Computed values

compound  theory  remark  result
CrB/Si (001)  r²SCAN with HSE06 band edges  this method failed its lab check  φ$_{Bn}$ 0.61 eV; φ$_{Bp}$ 0.51 eV
interface between Zr (0001) and NbSi$_{2}$ (0001) (C40 structure)  r²SCAN+rVV10  -  interface spacing 2.27 angstrom
ZrIr$_{2}$/GaAs (110)  r2SCAN meta-GGA  -  interfacial energy γ 0.71 J m-2
Cmcm InBr(110) on I4/mmm Sr4P2O(001)  r²SCAN+rVV10  -  work of interfacial separation 0.99 J m-2; shortest nearest-neighbour distance across the interface 2.51 angstrom; interfacial dipole energy -0.37 eV
Pnma Sr2Sn(101) on P-421m BaS3(100)  r²SCAN+rVV10  -  work of interfacial separation 2.19 J m-2; shortest nearest-neighbour distance across the interface 2.51 angstrom; interfacial dipole energy -0.52 eV
Ag2BaSnSe4 (010) (I222) deposited on InAs (111)A (F-43m)  r²SCAN+rVV10  -  work of interfacial separation 0.84 J m-2; shortest nearest-neighbour distance across the interface 2.50 angstrom; interfacial dipole energy 0.46 eV
hexagonal NbN (10$\bar{1}$0)/IrF$_{3}$ (11$\bar{2}$0)  r²SCAN+rVV10  -  shortest nearest-neighbour distance across the interface 2.07 angstrom; interfacial dipole energy -1.81 eV
V$_{3}$Sb (111)/RbTmS$_{2}$ (0001)  r²SCAN+rVV10  -  shortest nearest-neighbour distance across the interface 3.80 angstrom; interfacial dipole energy 2.26 eV